Computed values

According to hybrid DFT (HSE06), Ga4S4TeSe (Imm2, orthorhombic) (remark: doubtful: it includes the strain energy of another functional's geometry) has a Ga2S2Te–Ga2S2Se mixing energy (I41md endmembers as reference) of 1.719 meV atom⁻¹.